DFT results

## Al2O3 (amorphous, bare surface), surface O atom (bonded to 3 Al; 1.3 Å below the surface's top heavy atom; one of 8 alike)
r²SCAN+rVV10 results
remark: one small patch, and a learned potential made the glass
d_min(O–Al): 1.75 Å
maximum bond distance r_max(O–Al): 1.78 Å